Computed values

an O vacancy with added NH near the interface of amorphous HfO2 on single-layer WSe2 (2.0 Å from interface 1 on the amorphous HfO2 side) was studied in HSE06+D3(BJ) (remark: one site in one model; the defect moves or rebonds away from this site; includes a wider rearrangement of the stack; a lower structure may be missing; not checked against measurements), where its passivation reaction energy (negative if exothermic) exchanging atoms with N2 molecules and H2 molecules (Fermi level at mid-gap of monolayer WSe2) equals -2.11 eV and its passivation reaction energy (negative if exothermic) from NH3, releasing H2 (Fermi level at mid-gap of monolayer WSe2) equals -0.99 eV.

Si/Sn co-substituted Pca2₁ HfO2 (Si on 3.12% of cation sites, Sn on 3.12% of cation sites) (zero stress, one Hf30SiSnO64 SQS supercell, coherent switching path through the t-phase) was studied in LDA (remark: the same calculation in r2SCAN+rVV10 missed its lab check; the tetragonal structure is distorted; real films switch at far lower fields), where its ideal coercive field from the steepest point of the switching energy profile, forward equals 16.5 MV/cm and its Ec (intrinsic, max. path slope, backward) equals 17.3 MV/cm.

A Ga atom (bonded to 5 O; to 4 O without the defect; 3.94 Å from the defect) at an O vacancy (charge +2; the missing O was bonded to 3 In and 1 Ga; nearest metals In at 2.3 Å, In at 2.4 Å, Ga at 2.4 Å, In at 2.5 Å and Ga at 3.7 Å) in amorphous oxide with a metal composition of In:Ga:Zn = 3:2:1 was studied in r2SCAN (remark: not checked against measurements; a learned potential made the glass; without the cell's charged background, about 0.2 eV higher per unit of positive charge; with the core hole its sign may differ), where its Ga 1s XPS binding energy shift (initial-state approximation) referenced to the mean of all Ga sites in the defect-free film equals -0.37 eV and its Ga 1s BE shift (initial state only, same atom, defective minus pristine) equals -0.19 eV.

The complex formed by W at the Mo position and N at the S position in molybdenite (moly disulfide) in P6_3/mmc (2H polytype, lattice fixed to experiment, defect charge 0, point group Cs) was studied in HSE06, where its N-W bond distance at the defect site equals 1.982 Å.

Within r²SCAN on HSE06 geometries, the complex formed by Y at the Zr position and Y at the Zr position in hafnium zirconate (HfZrO4) in Pc (polar orthorhombic phase, Hf and Zr in alternate (001) planes, charge -1, spin 1/2, about C1 symmetry, nucleus: Hf with 7 O at 2.09 to 2.25 Å, 2.1 Å from the atom with the most spin) (remark: this charge is never the stable one) is found to have a ∫(ρ↑ − ρ↓) dV over the atom's Voronoi cell of -0.012 electrons.

Within PBEsol, the band of the S-H stretch of weakly hydrogen-bonded SH bonded to Ge (one mode per cell) at the reacting site before the step S-H* + SiMe3(NMe2) → S-SiMe3* + HNMe2 on Ge(100)-(2×1), with one SH and one H on each dimer, and every SH on the same side of the row (1.3 nm² cell) (remark: not checked against measurements) is found to have an infrared intensity I⊥ (per cell, field perpendicular to the surface plane) of 0.1 km/mol.

The complex formed by a vacant N site and Ge at the Al position in w-aluminium nitride (charge -3, spin 1/2, about Cs symmetry, nucleus: Al with 4 N at 1.81 to 1.94 Å, 3.27 Å from the atom with the most spin, mean of 2 alike) was studied in HSE06, where its quadrupole coupling constant CQ(²⁷Al) equals -10.0 MHz, its asymmetry parameter of the electric-field-gradient (EFG) tensor equals 0.22, its ∫(ρ↑ − ρ↓) dV over the atom's Voronoi cell equals -0.001 electrons and its p contribution to the site's PAW-sphere spin magnetisation equals -0.001 electrons.

An O atom (bonded to 1 In and 3 Zn; 2.95 Å from the defect) at an O vacancy holding two H (charge 0; as two H on metals; the missing O was bonded to 4 In; nearest metals In at 2.2 Å, In at 2.3 Å, In at 2.4 Å, In at 2.8 Å and Zn at 3.0 Å) in amorphous oxide with a metal composition of In:Ga:Zn = 2:1:3 was studied in r2SCAN (remark: not checked against measurements; a learned potential made the glass; with the core hole its sign may differ), where its O 1s XPS binding energy shift (initial-state approximation) referenced to the mean of all O sites in the defect-free film equals 0.04 eV and its O 1s BE shift (initial state only, same atom, defective minus pristine) equals 0.09 eV.

The complex formed by N at the O position and Al at the Sc position in cubic scandium sesquioxide (most stable configuration of each charge state) was studied in DD-r²SCAN (remark: the supercell may bias an open shell's anisotropy; not checked against measurements), where its lowest eigenvalue of the elastic dipole tensor in charge state +2, with the Fermi level at the VBM (positive for lattice expansion) equals -8.9 eV, its intermediate principal value of the elastic dipole tensor (positive = expansive) for charge state +2, Fermi level at the VBM equals -1.1 eV and its largest elastic dipole eigenvalue at charge +2, Fermi energy at the valence-band maximum (positive if the lattice expands) equals 7.0 eV.

initially bare diamond(100), with symmetric dimers (2×1), after adsorbing 4.0 Cl per nm² (1.01 nm² cell) was studied in rev-vdW-DF2//r²SCAN+rVV10 (remark: r2SCAN+rVV10 missed its lab check on level shifts; r2SCAN+rVV10's magnetism here may be an artefact), where its ΔV_vac relative to the unmodified surface, referenced to the bulk-like potential in the slab interior equals 0.01 eV.

Ru substituting for Ni at the Σ5 (310)[001] symmetric tilt grain boundary in fluorite NiSi2 (substituting on the most compressed Ni site, one solute atom per 0.92 nm²) was studied in r2SCAN (remark: not checked against measurements), where its segregation energy E_seg (zero: solute substituting in bulk NiSi2, negative: bound) equals 0.77 eV.

Within r²SCAN+rVV10, a lone Re ad-atom on Au(111) is found to have a nearest-neighbor Au distance at the saddle point of the minimum-barrier hop of 2.57 Å, a perpendicular height at the transition state for the most favourable hop, referenced to the clean surface's highest atom of 1.84 Å, an atoms-in-molecules (AIM) charge at the saddle point of the minimum-barrier hop of 0.54 e and a Hirshfeld spin moment (absolute value) of the diffusing adatom at the top of the lowest hopping barrier of 4.10 Bohr magnetons.

Within r²SCAN on HSE06 geometries, the complex formed by interstitial Li and In at the Hf position in monoclinic hafnium(IV) oxide (charge -1, spin 1/2, about C1 symmetry, nucleus: Hf with 7 O at 2.04 to 2.24 Å, 3.31 Å from the atom with the most spin) (remark: this charge is never the stable one) is found to have a ∫(ρ↑ − ρ↓) dV over the atom's Voronoi cell of 0.036 electrons.

the gas-phase protolysis CoCp2 + CH3OH → Co(CH3O)Cp + CpH was studied in ωB97X-D3(BJ), where its entropy of reaction at 298 K and 1 bar equals 47.5 J/(mol K).

Within HISS, C_O with added H near the a-HfO2/a-InGaZnO4 interface (1.0 Å from interface 2 on the amorphous InGaZnO4 side) (remark: one site in one model; one charge is only metastable; the glass itself may hold the carrier; includes a wider rearrangement of the stack; the same calculation in HSE06 missed its lab check) is found to have a +3/+2 trap level above the valence band edge of amorphous InGaZnO4 of 4.32 eV.

the reaction H2* → 2 H* on Mo(110) precovered with 1.7 PhMe per nm² (cell cross-section 1.75 nm^2) was studied in RPBE//rev-vdW-DF2 (remark: not checked against measurements; the search may have missed a lower arrangement of the layer), where its energy change of the surface reaction, each species adsorbed on its own equals -1.18 eV.

Within PBEsol on HSE06 geometries, the complex formed by Ti at the Si position and Be at the Si position in 4H-carborundum (4H, charge state 0, S = 1, Si(h) and Si(k) sites, approx. Cs symmetry) (remark: such values missed their lab check; not corrected for spin contamination) is found to have a spin-spin contribution to the zero-field splitting D of 1545 MHz and an unsigned ZFS E value (electron spin dipolar term only) of 261 MHz.

the gas-phase addition MoO2(acac)2 + SiH2Cl2 → MoO(SiH2ClO)(acac)2Cl (acac: acetylacetonate) was studied in transition-state theory with Eckart tunneling on PW6B95-D3(BJ)//ωB97X-D3(BJ) (remark: not checked against measurements; part of the path wasn't followed, so the barrier may be higher; may be far slower at low pressure), where its log10(k∞/cm³ molecule⁻¹ s⁻¹) at 100 °C equals -22.6, its log10(k∞/cm³ molecule⁻¹ s⁻¹) at 200 °C equals -21.3, its log10(k∞/cm³ molecule⁻¹ s⁻¹) at 300 °C equals -20.4 and its log10(k∞/cm³ molecule⁻¹ s⁻¹) at 400 °C equals -19.7.

Within PBEsol, the band of the Si-O stretch of OH bonded to Si (mixed with the motion of the slab's own bonds; 4 modes per cell) at the reacting site after the step O-H* + SiMe3(NEt2) → O-SiMe2(NEt2)* + CH4 on amorphous SiO2 with 4.1 OH per nm² (1.5 nm² cell) (remark: such values missed their lab check in r2SCAN+rVV10; one small patch, and a learned potential made the glass; the product may have lower forms) is found to have a harmonic freq. (intensity-weighted avg.) of 981 1/cm.

Within r²SCAN+rVV10, La/Nb co-substituted Pca2₁ HfO2 (La on 6.25% of cation sites, Nb on 6.25% of cation sites) (ε = -2% (biaxial), (001) film, Hf28La2Nb2O64 SQS supercell, uniform P reversal along the tetragonal-mediated path) is found to have a mean anion displacement relative to the cations of 0.586 Å and a path-averaged effective charge of an anion of -2.03 e.

Within r²SCAN+rVV10, the reaction Al(CH3)2* → AlCH3* + CH3* (decomposition of an adsorbed fragment; the group's CH3 moves to a surface Si atom that is three or more bonds from its site, and its Al atom bonds to a surface Si atom that is two bonds from its site) at the two atoms of one dimer (Si-Al(CH3)2 and Si-CH3) on otherwise clean Si0.5Ge0.5(001)-(2×1) coherently strained to Si (−2.0% strain) (periodic surface cell, 2.36 nm²) (remark: a state with two lone dangling bonds may have a lower, spin-polarized form; one random arrangement of the alloy; the surface rearranged as it relaxed) is found to have a r(C-Si), bond formed, in the product geometry of 1.88 Å and a r(Al-Si), bond formed, in the product geometry of 2.46 Å.

Within binary-encounter-Bethe (BEB) theory on G0W0 levels//ωB97X-D3(BJ), gaseous LaBr (name: lanthanum monobromide) (remark: not checked against measurements; a ground state's spin is unsure; spin-contaminated) is found to have a total electron-impact ionization cross section at 8 eV of 2.04 Å², a total electron-impact ionization cross section at 10 eV of 3.48 Å², a total electron-impact ionization cross section at 12 eV of 5.20 Å², a total electron-impact ionization cross section at 15 eV of 7.54 Å², a total electron-impact ionization cross section at 20 eV of 9.96 Å² and a total electron-impact ionization cross section at 30 eV of 12.1 Å².

An H atom (of a hydroxyl; nearest O at 0.988 and 1.83 Å; its O has In at 2.12 Å (which has 5 O), In at 2.19 Å (6 O)) at interstitial H (charge +1; as a hydroxyl; nearest metals In at 2.5 Å, In at 2.6 Å, In at 2.7 Å, In at 2.8 Å and In at 3.0 Å) in amorphous In2O3 was studied in LAK on r²SCAN geometries (remark: such values missed their lab check, which had only other elements; a learned potential made the glass), where its nuclear quadrupole coupling constant C_Q of ²H equals 0.222 MHz and its EFG tensor asymmetry equals 0.04.

Within r2SCAN, a Zn atom (bonded to 4 O; 3.07 Å from the defect) at an O vacancy holding one H (charge -1; as H on metal; the missing O was bonded to 3 In; nearest metals In at 1.7 Å, In at 1.7 Å, In at 2.2 Å, Zn at 3.1 Å and Zn at 3.3 Å) in low-density amorphous InGaZnO4 (4.75 g/cm³) (remark: such values missed their lab check; a learned potential made the glass; it may ionize in a larger cell; metals trap two of the electrons, and in HSE06 such forms are almost never as stable as charge +1) is found to have a ⁶⁷Zn quadrupolar coupling constant C_Q of 10.7 MHz and an EFG tensor asymmetry of 0.48.

the surface reaction AlCl3* → AlCl2* + Cl* on aluminum-terminated Al3Ti(110) precovered with 8.6 CH3/nm² (cell cross-section 1.4 nm^2) was studied in rev-vdW-DF2 (remark: this method missed its lab check on clean surfaces' barriers; the layer has a lower arrangement that the search missed; the barrier may be far too high, as the path may not begin at the reactant's lowest pose; the surface itself rearranges; counts from the reactant's rearranged layer; the top may be too high, as its layer is in a higher form than the reactant's; the layer is metastable; only an estimate, as no saddle converged; it binds differently on the clean surface), where its transition-state destabilization relative to the clean surface, both energies referenced to the gas (positive = less stable) equals 3.10 eV.

Within transition-state theory on HSE06-D3(BJ)//r²SCAN+rVV10, the etch step *Zn + *SH + HCl(g) → *Zn-Cl + H2S(g) (HCl turning SH into H2S; once the site has reacted with 1 HCl) on bare zinc-blende ZnS(110) (1.22 nm² cell) (remark: not checked against measurements; a barrierless path may exist; the products lie above the transition state) is found to have a log10 of the rate of passing over the activation barrier in s⁻¹ per available site, gas reactant at 1 Torr, 250 °C of 0.2, a log10 of the rate of passing over the activation barrier in s⁻¹ per available site, gas reactant at 1 Torr, 600 °C of 1.0, a common logarithm of the elementary-step rate constant in s⁻¹ at 25 °C, referenced to the adsorbed state of -2.3, a common logarithm of the elementary-step rate constant in s⁻¹ at 250 °C, referenced to the adsorbed state of 3.8 and a common logarithm of the elementary-step rate constant in s⁻¹ at 600 °C, referenced to the adsorbed state of 7.1.

Within HSE06 on r²SCAN geometries, an O atom (bonded to 4 In; 3.14 Å from the defect) at an O vacancy holding two H (charge 0; as two H on metals; the missing O was bonded to 3 In; nearest metals In at 1.8 Å, In at 2.2 Å, In at 2.3 Å, In at 3.1 Å and In at 3.3 Å) in a-In-Zn-O (cation ratio In:Zn = 5:1) (remark: such values missed their lab check; a learned potential made the glass; includes a lasting rearrangement of the glass) is found to have a ¹⁷O C_Q of -2.63 MHz.

polar orthorhombic (Pca21) ZrO2 with Sc on 3.12% of the cation sites and Cl on 1.56% of the anion sites (stress-free, one quasi-random Zr31ScO63Cl cell, uniform polarization reversal with the polar and spacer layers swapping roles) was studied in r2SCAN (remark: not checked against measurements; another path to the same state is lower), where its ferroelectric switching energy barrier equals 66.3 meV per formula unit.

interstitial H near the interface of SiO2 on relaxed Si0.75Ge0.25(001) (distance to interface 2 = 5.8 Å, in a-SiO2, CN(O) = 1 at q = +1, CN(Si) = 1 at q = -1) was studied in r2SCAN (remark: one site in one model; its depth differs with its charge; the same calculation in HSE06 missed its lab check), where its disproportionation energy U_eff for 2 D^q → D^(q+1) + D^(q−1), q = 0 equals -1.22 eV.

Within LAK on r²SCAN geometries, Fd-3m diamond containing 5.5×10²¹ cm⁻³ of substitutional Te (3.12% of all C sites) (periodic doping, neutral charge state, lattice vectors held at pristine r2SCAN values, 3m symmetry at the dopant, SOC off) (remark: not checked against measurements; another form is close in energy, and other methods may prefer it; its carriers are neither clearly free nor bound) is found to have a computed ⟨E⟩ − Ev of the impurity band in the bandgap of 3.84 eV, a computed bottom of the impurity band in the band gap, measured from the valence band maximum of 3.15 eV, a computed in-gap impurity band top (VBM = 0) of 4.14 eV, a fractional occupation of the impurity band in the band gap of 99 %, a Te character of the in-gap impurity band of 36 % and a contribution of the atoms neighboring Te to the in-gap impurity band of 32 %.

The band of the antisymmetric Al-O stretch of OH bonded to two Al (one mode per cell) at the reacting site after the step O-H* + O-HfCl3* → (O)2HfCl2* + HCl (earlier: HfCl4 binds at O-H and loses Cl as HCl) on surface-hydroxylated α-Al2O3(0001) with bridge-bonded OH at an areal density of 15.3 nm⁻² (supercell cross-section 1.4 nm²) was studied in r²SCAN+rVV10 (remark: the product may have lower forms; less sure, as it couples to atoms that were held), where its relative contribution of the named vibration to the band equals 40 %.

An O atom (bonded to 3 Ga at 1.84 to 2.00 Å) (the 3rd highest in coupling of 3 such) in amorphous Ga2O3 (pristine structure from quench run 6) was studied in r²SCAN with semicore states (remark: such values missed their lab check; a learned potential made the glass), where its ¹⁷O C_Q equals 5.12 MHz.